Relaxed structures from a DFT study of an adatom of Ni on the Se face on free-standing monolayer WSSe (Janus 2H)

They can include metastable forms and reference structures, such as a clean host or a free molecule. Learned potentials proposed many of the starting structures, and made any amorphous part.

A slab (NiS36Se36W36, charge -1, net moment 1 μB), relaxed in HSE06:
109
Lattice="19.3317 0 0 -9.6658 16.7417 0 0 0 19" pbc="T T F"
Ni 0 0.001 7.334
Se 0 1.964 8.327
Se -7.965 15.76 8.326
Se 7.965 15.76 8.327
Se 3.235 1.868 8.395
Se 6.453 1.862 8.438
Se 9.666 1.86 8.442
Se 12.879 1.862 8.439
Se 16.096 1.868 8.396
Se -1.62 4.667 8.431
Se 1.62 4.667 8.431
Se 4.839 4.657 8.438
Se 8.057 4.652 8.444
Se 11.275 4.652 8.444
Se 14.493 4.657 8.439
Se -3.222 7.446 8.445
Se 0 7.448 8.439
Se 3.222 7.446 8.445
Se 6.444 7.441 8.442
Se 9.666 7.438 8.444
Se 12.888 7.441 8.442
Se -4.828 10.228 8.445
Se -1.609 10.232 8.446
Se 1.609 10.232 8.446
Se 4.828 10.228 8.445
Se 8.052 10.223 8.438
Se 11.28 10.223 8.438
Se -6.434 13.005 8.43
Se -3.215 13.017 8.438
Se 0 13.019 8.446
Se 3.215 13.017 8.439
Se 6.433 13.005 8.43
Se 9.666 13.006 8.395
Se -4.814 15.811 8.43
Se -1.606 15.809 8.444
Se 1.606 15.809 8.445
Se 4.814 15.811 8.431
W 0 0 10.033
W 3.225 0.021 10.1
W 6.449 0.001 10.131
W 9.666 0.003 10.139
W 12.883 0 10.132
W 16.107 0.021 10.1
W 1.631 2.782 10.1
W 4.829 2.788 10.12
W 8.06 2.791 10.136
W 11.272 2.791 10.136
W 14.503 2.788 10.121
W 17.701 2.782 10.1
W -3.225 5.584 10.133
W 0 5.585 10.124
W 3.225 5.584 10.132
W 6.447 5.584 10.136
W 9.666 5.58 10.139
W 12.884 5.584 10.137
W -1.607 8.372 10.138
W 1.607 8.371 10.138
W 4.835 8.369 10.139
W 8.053 8.366 10.136
W 11.278 8.366 10.136
W 14.496 8.369 10.139
W -6.442 11.157 10.132
W -3.219 11.164 10.138
W 0 11.161 10.141
W 3.219 11.164 10.138
W 6.442 11.157 10.132
W 9.666 11.166 10.12
W -4.829 13.949 10.123
W -1.612 13.948 10.138
W 1.612 13.948 10.138
W 4.829 13.949 10.123
W 8.072 13.938 10.1
W 11.26 13.938 10.099
S 0 1.83 11.587
S 3.217 1.857 11.637
S 16.115 1.857 11.638
S -1.608 4.635 11.642
S 1.608 4.635 11.641
S -6.455 13.031 11.641
S 6.456 13.031 11.641
S 9.666 13.028 11.637
S -8.081 15.827 11.586
S -4.847 15.817 11.641
S 4.847 15.816 11.641
S 8.081 15.826 11.587
S 6.438 1.863 11.654
S 9.666 1.86 11.665
S 12.894 1.863 11.654
S 4.832 4.643 11.654
S 8.054 4.65 11.664
S 11.277 4.65 11.664
S 14.499 4.644 11.655
S -3.221 7.44 11.663
S 0 7.434 11.662
S 3.221 7.439 11.663
S 6.444 7.441 11.665
S 9.666 7.441 11.664
S 12.888 7.441 11.666
S -4.834 10.233 11.662
S -1.612 10.231 11.666
S 1.611 10.231 11.666
S 4.833 10.233 11.663
S 8.06 10.235 11.654
S 11.271 10.235 11.654
S -3.228 13.025 11.661
S 0 13.022 11.665
S 3.227 13.024 11.662
S -1.613 15.811 11.662
S 1.612 15.811 11.662

A slab (NiS36Se36W36, charge -2), relaxed in r2SCAN+rVV10:
109
Lattice="19.4011 0 0 -9.7005 16.8018 0 0 0 19" pbc="T T F"
Ni 0.001 0.001 7.321
Se 0 1.969 8.286
Se -7.996 15.82 8.288
Se 7.997 15.82 8.289
Se 3.24 1.874 8.398
Se 6.473 1.872 8.436
Se 9.701 1.873 8.448
Se 12.929 1.872 8.436
Se 16.163 1.873 8.399
Se -1.626 4.694 8.424
Se 1.628 4.694 8.424
Se 4.857 4.672 8.437
Se 8.088 4.672 8.445
Se 11.314 4.671 8.445
Se 14.545 4.672 8.437
Se -3.234 7.474 8.447
Se 0.001 7.478 8.445
Se 3.236 7.475 8.447
Se 6.472 7.467 8.449
Se 9.701 7.464 8.444
Se 12.931 7.467 8.449
Se -4.846 10.265 8.447
Se -1.613 10.272 8.447
Se 1.615 10.272 8.447
Se 4.848 10.265 8.447
Se 8.085 10.263 8.438
Se 11.318 10.263 8.437
Se -6.451 13.048 8.425
Se 6.452 13.048 8.425
Se -3.225 13.066 8.445
Se 0.001 13.066 8.446
Se 3.227 13.066 8.445
Se 9.701 13.062 8.399
Se -4.824 15.867 8.424
Se -1.61 15.87 8.446
Se 1.612 15.869 8.446
Se 4.825 15.866 8.424
W 0.001 0.002 10.023
W 6.472 0.008 10.136
W 12.93 0.008 10.136
W -1.599 2.796 10.093
W 1.599 2.796 10.093
W 4.863 2.808 10.129
W 8.077 2.807 10.143
W 11.325 2.807 10.143
W 14.539 2.808 10.13
W 0.001 5.594 10.129
W 3.241 5.604 10.136
W 6.469 5.594 10.143
W 9.701 5.602 10.145
W 12.934 5.594 10.143
W 16.161 5.604 10.136
W -4.842 8.406 10.148
W -1.621 8.408 10.146
W 1.623 8.408 10.146
W 4.844 8.406 10.148
W 8.093 8.405 10.144
W 11.309 8.406 10.144
W -3.231 11.196 10.145
W 0.001 11.203 10.147
W 3.233 11.196 10.146
W 6.471 11.195 10.137
W 9.702 11.189 10.13
W 12.932 11.195 10.137
W -8.081 14.018 10.094
W -4.857 14.008 10.128
W -1.608 14.005 10.145
W 1.61 14.005 10.145
W 4.859 14.007 10.129
W 8.082 14.019 10.094
W -6.479 16.795 10.092
W 0.001 16.795 10.147
W 6.48 16.794 10.093
S 0.001 1.825 11.599
S 3.218 1.861 11.619
S 16.184 1.861 11.62
S -1.613 4.647 11.647
S 1.614 4.647 11.647
S -6.483 13.084 11.647
S 6.485 13.083 11.648
S 9.701 13.087 11.621
S -8.12 15.892 11.597
S -4.871 15.878 11.646
S 4.872 15.878 11.647
S 8.122 15.892 11.597
S 6.46 1.871 11.667
S 9.701 1.869 11.669
S 12.942 1.871 11.667
S 4.849 4.661 11.667
S 8.085 4.669 11.676
S 11.318 4.669 11.676
S 14.553 4.661 11.667
S -3.231 7.465 11.674
S 0.001 7.46 11.665
S 3.232 7.465 11.674
S 6.469 7.469 11.67
S 9.701 7.468 11.677
S 12.934 7.469 11.67
S -4.852 10.273 11.674
S -1.615 10.271 11.679
S 1.617 10.271 11.679
S 4.854 10.273 11.674
S 8.091 10.274 11.668
S 11.313 10.274 11.668
S -3.241 13.075 11.665
S 0.001 13.069 11.679
S 3.242 13.075 11.665
S -1.621 15.871 11.673
S 1.622 15.871 11.673

A slab (NiS36Se36W36, charge -2), relaxed in r2SCAN+rVV10:
109
Lattice="19.4011 0 0 -9.7005 16.8018 0 0 0 19" pbc="T T F"
Ni 6.467 14.935 7.176
Se 6.468 13.048 8.401
Se 4.833 15.879 8.401
Se 8.102 15.879 8.4
Se 16.168 1.886 8.523
Se 3.218 13.058 8.523
Se 9.718 13.059 8.523
Se 0.018 1.865 8.569
Se 3.24 1.87 8.594
Se 6.468 1.873 8.592
Se 9.696 1.87 8.594
Se 12.917 1.865 8.57
Se -1.613 4.666 8.572
Se 1.621 4.668 8.585
Se 4.857 4.664 8.592
Se 8.079 4.664 8.593
Se 11.314 4.668 8.585
Se 14.548 4.666 8.573
Se -3.233 7.473 8.568
Se 0.004 7.466 8.579
Se 3.236 7.464 8.585
Se 6.468 7.461 8.594
Se 9.7 7.464 8.585
Se 12.932 7.466 8.58
Se -4.845 10.265 8.568
Se -1.62 10.265 8.568
Se 1.62 10.265 8.573
Se 4.862 10.253 8.57
Se 8.074 10.253 8.57
Se 11.315 10.265 8.573
Se -6.466 13.071 8.572
Se -3.233 13.071 8.579
Se 0 13.071 8.573
Se -8.076 15.885 8.57
Se -4.847 15.871 8.585
Se -1.619 15.872 8.585
Se 1.61 15.885 8.57
W 4.873 14.014 10.165
W 8.062 14.015 10.165
W 6.468 16.776 10.165
W 0.007 0.004 10.287
W 3.24 -0.002 10.285
W 6.468 0.001 10.289
W 9.695 -0.001 10.285
W 12.928 0.004 10.287
W -1.609 2.788 10.255
W 1.619 2.806 10.285
W 4.853 2.801 10.293
W 8.083 2.801 10.294
W 11.316 2.806 10.285
W 14.545 2.788 10.255
W -3.233 5.606 10.267
W -0.002 5.601 10.277
W 3.235 5.6 10.289
W 6.468 5.598 10.294
W 9.7 5.6 10.289
W 12.937 5.601 10.277
W -4.847 8.402 10.271
W -1.618 8.402 10.271
W 1.616 8.403 10.277
W 4.847 8.397 10.285
W 8.089 8.397 10.285
W 11.319 8.403 10.277
W -6.462 11.199 10.267
W -3.233 11.199 10.271
W -0.004 11.199 10.267
W 3.249 11.202 10.255
W 6.468 11.193 10.287
W 9.687 11.202 10.255
W -8.091 14.014 10.255
W -4.851 13.999 10.277
W -1.615 13.999 10.277
W 1.625 14.014 10.255
S 16.168 1.819 11.746
S 3.276 13.092 11.746
S 6.468 13.101 11.732
S 9.66 13.092 11.746
S 4.879 15.852 11.732
S 8.056 15.852 11.733
S -0.005 1.864 11.803
S 3.231 1.865 11.816
S 6.468 1.864 11.824
S 9.705 1.865 11.816
S 12.94 1.864 11.803
S -1.625 4.652 11.793
S 1.611 4.671 11.814
S 4.849 4.668 11.824
S 8.086 4.668 11.824
S 11.325 4.671 11.815
S 14.56 4.652 11.793
S -3.233 7.468 11.803
S -0.004 7.47 11.804
S 3.227 7.471 11.815
S 6.468 7.471 11.816
S 9.708 7.471 11.815
S 12.939 7.47 11.805
S -4.849 10.268 11.803
S -1.616 10.268 11.803
S 1.626 10.283 11.793
S 4.85 10.274 11.803
S 8.085 10.274 11.803
S 11.309 10.283 11.794
S -6.484 13.068 11.794
S -3.233 13.063 11.805
S 0.018 13.068 11.793
S -8.088 15.865 11.803
S -4.85 15.861 11.814
S -1.616 15.861 11.814
S 1.622 15.865 11.803

A slab (NiS36Se36W36, charge -2, net moment 2 μB), relaxed in r2SCAN+rVV10:
109
Lattice="19.4011 0 0 -9.7005 16.8018 0 0 0 19" pbc="T T F"
Ni 0.001 0 7.327
Se 0 1.969 8.305
Se -7.994 15.817 8.304
Se 7.996 15.817 8.304
Se 3.245 1.873 8.397
Se 6.475 1.869 8.439
Se 9.701 1.867 8.448
Se 12.927 1.868 8.439
Se 16.157 1.872 8.398
Se -1.626 4.686 8.428
Se 1.627 4.686 8.427
Se 4.856 4.672 8.439
Se 8.086 4.668 8.448
Se 11.316 4.668 8.448
Se 14.546 4.672 8.438
Se -3.233 7.472 8.447
Se 0.001 7.474 8.443
Se 3.235 7.472 8.447
Se 6.468 7.466 8.447
Se 9.701 7.465 8.448
Se 12.934 7.466 8.447
Se -4.845 10.264 8.447
Se -1.614 10.268 8.45
Se 4.847 10.264 8.447
Se 8.083 10.26 8.438
Se 11.32 10.26 8.438
Se -6.454 13.05 8.427
Se 6.456 13.05 8.427
Se -3.227 13.064 8.443
Se 3.229 13.064 8.443
Se 9.701 13.055 8.396
Se -4.828 15.867 8.427
Se -1.611 15.866 8.447
Se 1.613 15.866 8.447
Se 4.829 15.867 8.427
Se 1.616 10.268 8.45
Se 0.001 13.066 8.45
W 0.001 -0.001 10.028
W 3.232 0.008 10.097
W 6.471 0.002 10.135
W 9.701 -0.001 10.146
W 12.931 0.002 10.135
W 16.171 0.007 10.098
W 1.624 2.794 10.098
W 4.851 2.8 10.126
W 8.084 2.8 10.141
W 11.318 2.8 10.142
W 14.551 2.801 10.126
W 17.778 2.793 10.097
W 0.001 5.598 10.127
W 3.238 5.602 10.135
W 6.468 5.6 10.142
W 9.701 5.6 10.146
W 12.935 5.599 10.141
W 16.163 5.602 10.136
W -4.85 8.401 10.146
W -1.615 8.401 10.143
W 1.616 8.401 10.144
W 4.851 8.401 10.146
W 8.084 8.401 10.141
W 11.318 8.4 10.141
W -3.232 11.201 10.143
W 0.001 11.2 10.148
W 3.234 11.201 10.143
W 6.468 11.195 10.135
W 9.701 11.2 10.125
W 12.934 11.196 10.134
W -4.851 14.002 10.127
W -1.617 14.001 10.143
W 1.618 14 10.144
W 4.852 14.003 10.127
W 8.094 13.999 10.097
W 11.309 14 10.097
S 0 1.831 11.589
S 3.223 1.859 11.631
S 16.18 1.859 11.632
S -1.613 4.648 11.646
S 1.615 4.648 11.646
S -6.482 13.079 11.645
S 6.483 13.079 11.645
S 9.701 13.081 11.63
S -8.113 15.885 11.589
S -4.867 15.875 11.646
S 4.869 15.875 11.646
S 8.115 15.885 11.589
S 6.46 1.868 11.662
S 9.701 1.867 11.67
S 12.942 1.867 11.662
S 4.848 4.66 11.662
S 8.083 4.665 11.67
S 11.32 4.666 11.67
S 14.554 4.66 11.662
S -3.231 7.464 11.669
S 0 7.458 11.666
S 3.233 7.463 11.669
S 6.469 7.467 11.67
S 9.701 7.47 11.67
S 12.934 7.466 11.67
S -4.852 10.271 11.669
S -1.618 10.266 11.672
S 1.619 10.267 11.673
S 4.853 10.271 11.669
S 8.09 10.273 11.661
S 11.314 10.273 11.661
S -3.24 13.072 11.666
S 0 13.07 11.672
S 3.242 13.071 11.666
S -1.62 15.868 11.669
S 1.622 15.868 11.67

A slab (NiS36Se36W36, charge -2), relaxed in HSE06:
109
Lattice="19.3317 0 0 -9.6658 16.7417 0 0 0 19" pbc="T T F"
Ni 0.003 -0.001 7.331
Se 0 1.961 8.326
Se -7.966 15.761 8.328
Se 7.969 15.762 8.324
Se 3.234 1.866 8.384
Se 6.455 1.864 8.443
Se 9.666 1.86 8.433
Se 12.877 1.865 8.442
Se 16.099 1.867 8.382
Se -1.619 4.666 8.433
Se 1.62 4.665 8.433
Se 4.843 4.657 8.442
Se 8.06 4.653 8.441
Se 11.273 4.653 8.441
Se 14.49 4.658 8.442
Se -3.221 7.448 8.448
Se 0 7.449 8.43
Se 3.222 7.448 8.447
Se 6.444 7.441 8.432
Se 9.667 7.436 8.441
Se 12.888 7.441 8.433
Se -4.826 10.229 8.448
Se -1.608 10.233 8.443
Se 1.608 10.233 8.442
Se 4.827 10.228 8.447
Se 8.054 10.219 8.442
Se 11.279 10.22 8.443
Se -6.435 13.007 8.434
Se -3.215 13.017 8.431
Se 0 13.018 8.442
Se 3.215 13.017 8.429
Se 6.436 13.007 8.432
Se 9.667 13.008 8.383
Se -4.815 15.812 8.434
Se -1.605 15.807 8.448
Se 1.606 15.808 8.448
Se 4.816 15.812 8.433
W 0 0.001 10.033
W 3.217 0.031 10.096
W 6.45 0.001 10.132
W 9.667 0.013 10.139
W 12.883 0.002 10.131
W 16.116 0.033 10.095
W 1.636 2.769 10.095
W 4.817 2.78 10.119
W 8.073 2.793 10.135
W 11.26 2.792 10.134
W 14.515 2.781 10.118
W 17.696 2.769 10.096
W -3.226 5.585 10.131
W 0.001 5.594 10.121
W 3.227 5.585 10.131
W 6.455 5.595 10.134
W 9.666 5.581 10.138
W 12.878 5.595 10.134
W -1.596 8.372 10.135
W 1.597 8.372 10.135
W 4.844 8.365 10.138
W 8.048 8.355 10.134
W 11.284 8.355 10.135
W 14.488 8.365 10.139
W -6.442 11.156 10.132
W -3.214 11.173 10.135
W 0.001 11.162 10.139
W 3.215 11.173 10.134
W 6.443 11.156 10.131
W 9.666 11.181 10.119
W -4.821 13.945 10.122
W -1.616 13.939 10.135
W 1.618 13.939 10.135
W 4.821 13.945 10.12
W 8.086 13.941 10.094
W 11.246 13.941 10.097
S 0.001 1.829 11.584
S 3.214 1.855 11.642
S 6.439 1.867 11.647
S 12.894 1.867 11.647
S 16.118 1.856 11.641
S -1.606 4.632 11.633
S 1.607 4.632 11.632
S 4.837 4.642 11.647
S 14.496 4.642 11.647
S 8.064 10.233 11.647
S 11.268 10.233 11.647
S -6.458 13.035 11.634
S 6.458 13.035 11.632
S 9.666 13.031 11.642
S -8.082 15.828 11.585
S -4.85 15.817 11.634
S 4.853 15.817 11.632
S 8.082 15.827 11.583
S 9.667 1.861 11.669
S 8.055 4.651 11.662
S 11.277 4.651 11.662
S -3.219 7.443 11.657
S 0.001 7.434 11.664
S 3.22 7.443 11.656
S 6.444 7.441 11.669
S 9.666 7.441 11.662
S 12.888 7.441 11.669
S -4.83 10.233 11.657
S -1.61 10.231 11.662
S 1.612 10.231 11.662
S 4.831 10.233 11.656
S -3.227 13.025 11.664
S 0.001 13.022 11.662
S 3.229 13.025 11.663
S -1.61 15.809 11.657
S 1.612 15.809 11.656

A slab (NiS36Se36W36, charge +2), relaxed in HSE06:
109
Lattice="19.3317 0 0 -9.6658 16.7417 0 0 0 19" pbc="T T F"
Ni 0 0.029 7.344
Se 3.246 1.871 8.401
Se 6.455 1.86 8.425
Se 9.666 1.862 8.431
Se 12.877 1.86 8.425
Se 16.086 1.871 8.401
Se 0 2.005 8.358
Se 8.061 4.65 8.431
Se 11.271 4.65 8.431
Se -1.624 4.685 8.421
Se 1.624 4.685 8.421
Se 4.843 4.665 8.425
Se 14.489 4.665 8.425
Se -3.227 7.45 8.431
Se 3.227 7.45 8.431
Se 6.443 7.438 8.431
Se 9.666 7.438 8.431
Se 12.889 7.438 8.431
Se 0 7.459 8.426
Se -4.826 10.224 8.43
Se -1.607 10.231 8.432
Se 1.607 10.231 8.432
Se 4.826 10.224 8.43
Se 8.053 10.215 8.426
Se 11.279 10.215 8.426
Se -6.415 12.985 8.411
Se -3.211 13.011 8.426
Se 0 13.02 8.432
Se 3.212 13.011 8.426
Se 6.416 12.985 8.411
Se 9.666 13.002 8.404
Se -7.959 15.748 8.371
Se 7.96 15.748 8.372
Se -4.796 15.806 8.418
Se -1.597 15.806 8.426
Se 1.598 15.806 8.426
Se 4.796 15.806 8.418
W 0 0.034 10.017
W 3.226 0.001 10.09
W 9.666 0.003 10.126
W 16.106 0.001 10.091
W 1.645 2.794 10.097
W 4.838 2.802 10.112
W 8.052 2.789 10.126
W 11.28 2.789 10.126
W 14.494 2.802 10.112
W 17.687 2.794 10.097
W -3.225 5.587 10.124
W 0 5.6 10.114
W 3.225 5.587 10.124
W 6.454 5.578 10.126
W 9.666 5.585 10.128
W 12.878 5.578 10.126
W -4.834 8.374 10.129
W -1.616 8.371 10.127
W 1.616 8.371 10.127
W 4.835 8.374 10.129
W 8.051 8.362 10.126
W 11.282 8.362 10.126
W 6.446 11.146 10.121
W 12.886 11.146 10.121
W -3.215 11.156 10.127
W 0 11.166 10.129
W 3.215 11.156 10.127
W 9.666 11.164 10.112
W -8.035 13.919 10.093
W -4.827 13.948 10.113
W -1.613 13.948 10.126
W 1.614 13.948 10.126
W 4.827 13.948 10.113
W 8.036 13.919 10.093
W -3.202 16.737 10.12
W 3.202 16.737 10.12
S 0 1.846 11.572
S 3.227 1.858 11.626
S 6.44 1.858 11.644
S 12.892 1.858 11.644
S 16.105 1.858 11.626
S -1.609 4.649 11.631
S 1.61 4.648 11.63
S 4.837 4.652 11.648
S 14.495 4.652 11.648
S 8.061 10.227 11.646
S 11.272 10.227 11.646
S -6.439 13.015 11.637
S 6.44 13.015 11.637
S 9.666 13.028 11.623
S -8.081 15.818 11.566
S -4.836 15.814 11.628
S 4.836 15.814 11.628
S 8.081 15.818 11.567
S 9.666 1.863 11.653
S 8.059 4.648 11.655
S 11.273 4.648 11.655
S -3.226 7.442 11.655
S 0 7.445 11.651
S 3.226 7.442 11.655
S 6.444 7.437 11.656
S 9.666 7.442 11.655
S 12.888 7.437 11.656
S -4.832 10.231 11.653
S -1.608 10.231 11.656
S 1.608 10.231 11.656
S 4.832 10.232 11.653
S -3.225 13.019 11.65
S 0 13.024 11.654
S 3.225 13.019 11.65
S -1.606 15.808 11.654
S 1.607 15.808 11.654

A slab (NiS36Se36W36, charge +2, net moment 2 μB), relaxed in HSE06:
109
Lattice="19.3317 0 0 -9.6658 16.7417 0 0 0 19" pbc="T T F"
Ni 8.083 13.967 7.193
Se 8.057 10.202 8.543
Se 6.375 12.981 8.518
Se 9.737 12.964 8.531
Se -8.036 15.822 8.543
Se 4.809 15.828 8.543
Se 8.042 15.903 8.529
Se 0.009 1.885 8.559
Se 3.227 1.87 8.569
Se 6.448 1.863 8.579
Se 9.662 1.86 8.58
Se 12.876 1.872 8.575
Se 16.096 1.887 8.564
Se 4.833 4.648 8.579
Se 8.053 4.647 8.58
Se -1.615 4.659 8.578
Se 1.613 4.658 8.578
Se 11.278 4.651 8.582
Se 14.495 4.657 8.579
Se -3.219 7.442 8.583
Se -0.002 7.44 8.581
Se 3.215 7.436 8.577
Se 6.441 7.427 8.57
Se 9.67 7.425 8.575
Se 12.891 7.435 8.58
Se -4.827 10.224 8.578
Se -1.612 10.23 8.581
Se 1.607 10.229 8.573
Se 4.821 10.206 8.561
Se 11.293 10.206 8.565
Se -6.418 13.017 8.559
Se -3.214 13.02 8.577
Se -0.007 13.018 8.576
Se 3.194 13.024 8.561
Se -4.822 15.811 8.569
Se -1.614 15.813 8.579
Se 1.597 15.816 8.57
W 0.015 0.003 10.235
W 16.081 0.007 10.242
W 6.456 11.145 10.236
W 9.657 11.133 10.243
W -8.044 13.962 10.236
W 4.824 13.97 10.235
W 8.057 13.952 10.2
W 3.227 0.003 10.255
W 6.441 0.002 10.272
W 9.663 -0.001 10.274
W 12.884 0.001 10.259
W -1.608 2.789 10.262
W 1.611 2.793 10.266
W 4.833 2.787 10.272
W 8.056 2.791 10.277
W 11.269 2.793 10.276
W 14.493 2.793 10.27
W 0 5.578 10.275
W 3.225 5.581 10.275
W 6.442 5.579 10.274
W 9.664 5.573 10.276
W 12.89 5.582 10.279
W 16.105 5.582 10.277
W -1.608 8.373 10.279
W 1.61 8.374 10.274
W 4.834 8.361 10.267
W 8.054 8.367 10.259
W 11.277 8.365 10.271
W 14.497 8.366 10.277
W -6.444 11.164 10.262
W -3.224 11.163 10.275
W 0.002 11.159 10.274
W 3.227 11.164 10.257
W -4.831 13.95 10.266
W -1.609 13.953 10.275
W 1.602 13.957 10.266
S 6.461 13.032 11.735
S 9.652 13.025 11.738
S 8.051 15.797 11.737
S 0.001 1.845 11.784
S 3.217 1.855 11.794
S 6.444 1.861 11.803
S 9.664 1.855 11.806
S 12.882 1.857 11.797
S 16.109 1.853 11.787
S -1.614 4.644 11.799
S 1.614 4.648 11.801
S 4.832 4.645 11.803
S 14.498 4.646 11.806
S 8.05 4.651 11.806
S 11.278 4.651 11.807
S -3.219 7.442 11.807
S 0.003 7.438 11.805
S 3.221 7.444 11.801
S 6.448 7.442 11.798
S 9.661 7.438 11.797
S 12.883 7.442 11.807
S -4.84 10.232 11.799
S -1.612 10.235 11.805
S 1.624 10.238 11.797
S 4.846 10.234 11.78
S 8.049 10.231 11.783
S 11.27 10.235 11.788
S -6.456 13.03 11.785
S -3.222 13.025 11.801
S 0.003 13.019 11.801
S 3.231 13.032 11.78
S -8.056 15.811 11.775
S -4.839 15.81 11.794
S -1.616 15.814 11.803
S 1.614 15.814 11.797
S 4.83 15.807 11.782

A slab (NiS36Se36W36, charge +1, net moment 1 μB), relaxed in HSE06:
109
Lattice="19.3317 0 0 -9.6658 16.7417 0 0 0 19" pbc="T T F"
Ni 9.664 16.71 7.215
Se 0.001 1.948 8.496
Se 3.252 1.872 8.524
Se 16.08 1.872 8.523
Se -1.626 4.674 8.539
Se 1.627 4.674 8.54
Se 8.05 10.219 8.55
Se 11.282 10.219 8.55
Se -6.424 12.998 8.541
Se 6.424 12.997 8.541
Se 9.666 13 8.522
Se -7.961 15.772 8.506
Se -4.799 15.81 8.545
Se 4.799 15.81 8.545
Se 7.961 15.77 8.506
Se 6.46 1.863 8.554
Se 9.666 1.861 8.563
Se 12.871 1.863 8.554
Se 4.844 4.661 8.551
Se 8.059 4.653 8.56
Se 11.273 4.652 8.56
Se 14.487 4.661 8.551
Se -3.225 7.448 8.556
Se 0 7.448 8.554
Se 3.225 7.448 8.557
Se 6.445 7.441 8.559
Se 9.666 7.438 8.558
Se 12.887 7.441 8.559
Se -4.826 10.225 8.557
Se -1.609 10.232 8.562
Se 1.609 10.232 8.562
Se 4.826 10.225 8.558
Se -3.213 13.017 8.558
Se 0 13.019 8.564
Se 3.213 13.017 8.558
Se -1.601 15.81 8.561
Se 1.601 15.81 8.561
W 3.242 0.018 10.221
W 16.09 0.017 10.221
W 1.635 2.789 10.214
W 4.84 2.794 10.238
W 14.492 2.794 10.238
W 17.697 2.789 10.213
W 0 5.575 10.236
W 3.228 5.584 10.246
W 16.104 5.584 10.245
W 6.442 11.155 10.246
W 9.666 11.159 10.234
W 12.889 11.155 10.246
W 8.058 13.934 10.214
W 11.273 13.934 10.214
W -4.833 13.952 10.241
W 4.833 13.952 10.242
W -9.666 16.74 10.173
W 6.452 0.003 10.251
W 9.666 0.002 10.259
W 12.879 0.003 10.251
W 8.058 2.794 10.256
W 11.274 2.794 10.256
W 6.448 5.582 10.254
W 9.666 5.582 10.256
W 12.884 5.582 10.253
W -4.834 8.37 10.254
W -1.612 8.369 10.253
W 1.612 8.369 10.253
W 4.834 8.37 10.255
W 8.056 8.369 10.252
W 11.276 8.369 10.252
W -3.222 11.16 10.255
W 0 11.16 10.259
W 3.222 11.159 10.255
W -1.61 13.952 10.257
W 1.61 13.952 10.258
S 0 1.841 11.707
S -8.069 15.821 11.711
S 8.068 15.821 11.711
S 3.222 1.863 11.758
S 6.442 1.864 11.777
S 9.666 1.863 11.785
S 12.89 1.864 11.776
S 16.11 1.863 11.758
S -1.613 4.636 11.757
S 1.613 4.636 11.757
S 4.834 4.649 11.774
S 14.498 4.649 11.774
S 8.056 4.653 11.784
S 11.276 4.653 11.784
S -3.223 7.437 11.779
S 0 7.428 11.773
S 3.222 7.437 11.78
S 6.446 7.442 11.781
S 9.666 7.443 11.782
S 12.886 7.442 11.781
S -4.836 10.231 11.78
S -1.612 10.228 11.783
S 1.612 10.228 11.783
S 4.836 10.231 11.78
S 8.059 10.234 11.772
S 11.272 10.234 11.772
S -6.455 13.025 11.761
S -3.229 13.024 11.778
S 0 13.021 11.785
S 3.229 13.024 11.778
S 6.454 13.025 11.761
S 9.666 13.025 11.753
S -4.838 15.818 11.765
S -1.612 15.813 11.785
S 1.611 15.813 11.785
S 4.838 15.818 11.765

A slab (NiS36Se36W36, net moment 2 μB), relaxed in HSE06:
109
Lattice="19.3317 0 0 -9.6658 16.7417 0 0 0 19" pbc="T T F"
Ni 9.666 16.716 7.095
Se 0 1.901 8.618
Se -8.012 15.793 8.621
Se 8.012 15.793 8.621
Se 3.243 1.866 8.655
Se 6.453 1.862 8.68
Se 9.666 1.861 8.684
Se 12.879 1.862 8.679
Se 16.089 1.867 8.654
Se -1.619 4.659 8.67
Se 1.619 4.659 8.67
Se 4.84 4.655 8.678
Se 8.057 4.651 8.684
Se 11.274 4.651 8.684
Se 14.492 4.655 8.677
Se -3.223 7.443 8.68
Se 0 7.442 8.678
Se 3.224 7.443 8.68
Se 6.445 7.441 8.682
Se 9.666 7.439 8.683
Se 12.887 7.441 8.682
Se -4.83 10.228 8.681
Se -1.61 10.231 8.683
Se 1.61 10.231 8.683
Se 4.831 10.228 8.681
Se 8.054 10.225 8.677
Se 11.279 10.225 8.677
Se -6.434 13.011 8.67
Se -3.218 13.02 8.681
Se 0 13.02 8.684
Se 3.218 13.02 8.681
Se 6.435 13.011 8.67
Se 9.666 13.006 8.653
Se -4.819 15.811 8.673
Se -1.607 15.811 8.683
Se 1.607 15.811 8.683
Se 4.819 15.812 8.673
W 8.061 13.946 10.35
W 11.272 13.946 10.35
W -9.666 16.739 10.316
W 3.228 0.011 10.357
W 6.448 0.002 10.373
W 9.666 0 10.379
W 12.884 0.002 10.373
W 16.104 0.012 10.357
W 1.626 2.783 10.351
W 4.838 2.793 10.368
W 8.057 2.792 10.378
W 11.275 2.792 10.378
W 14.494 2.793 10.368
W 17.706 2.782 10.351
W 0 5.575 10.363
W 3.226 5.581 10.37
W 6.446 5.582 10.377
W 9.666 5.581 10.379
W 12.886 5.582 10.376
W 16.106 5.581 10.37
W -4.833 8.37 10.376
W -1.611 8.369 10.375
W 1.611 8.369 10.375
W 4.833 8.37 10.376
W 8.055 8.371 10.376
W 11.277 8.37 10.376
W -6.444 11.158 10.37
W -3.222 11.16 10.376
W 0 11.16 10.378
W 3.222 11.16 10.376
W 6.444 11.159 10.37
W 9.666 11.159 10.366
W -4.834 13.952 10.367
W -1.611 13.951 10.377
W 1.611 13.951 10.377
W 4.835 13.952 10.367
S 0 1.843 11.856
S 3.221 1.861 11.886
S 6.442 1.861 11.9
S 9.666 1.86 11.905
S 12.889 1.861 11.9
S 16.111 1.861 11.886
S -1.611 4.637 11.886
S 1.612 4.637 11.886
S 4.833 4.649 11.899
S 14.499 4.649 11.899
S 8.055 4.651 11.905
S 11.277 4.651 11.905
S -3.221 7.438 11.901
S 0 7.431 11.897
S 3.222 7.438 11.901
S 6.444 7.442 11.903
S 9.666 7.443 11.904
S 12.888 7.442 11.903
S -4.835 10.232 11.901
S -1.611 10.228 11.902
S 1.612 10.229 11.902
S 4.835 10.232 11.901
S 8.057 10.234 11.897
S 11.275 10.234 11.897
S -6.454 13.026 11.888
S -3.227 13.023 11.9
S 0 13.021 11.904
S 3.228 13.023 11.899
S 6.454 13.027 11.888
S 9.666 13.026 11.882
S -8.068 15.819 11.86
S -4.84 15.816 11.892
S -1.612 15.812 11.904
S 1.612 15.812 11.903
S 4.84 15.816 11.891
S 8.068 15.819 11.859
